DFT results

formula & space group & method & volume per atom [Å^3/atom] \\
\hline
CdFPPb & P4/nmm & rVV10 & 20.9 \\